First-principles data

Crystal	System	Theory	Remark	Mean cation Bader charge q_Bader in cation plane 7 [e]	Mean cation Bader charge q_Bader in cation plane 8 [e]
ferroelectric o-phase (Pca21) Hf0.5Zr0.5O2 (001) layer between two grounded Ti-terminated TiN (111) contacts	8 cation planes thick, ordered alloy, rock-salt TiN strained to fit the film, single domain, polarization counted from cubic fluorite, with Ga in place of all the outermost cations and 1/2 O removed for each outermost cation at its top interface, polarized away from the top interface, planes counted from the interface that the polarization points away from	r2SCAN+rVV10	not checked against measurements; an interface reacted; the film became distorted at an interface	2.55	2.00
ferroelectric o-phase (Pca21) Hf0.5Zr0.5O2 (001) layer between two grounded Ta-terminated TaN (111) contacts	8 cation planes thick, ordered alloy, rock-salt TaN strained to fit the film, abrupt single-domain model, polarization counted from cubic fluorite, with 1/2 O added for each outermost cation at its top interface, polarized away from the top interface, planes counted from the interface that the polarization points away from	r2SCAN+rVV10	not checked against measurements; an electrode reconstructed	2.66	2.14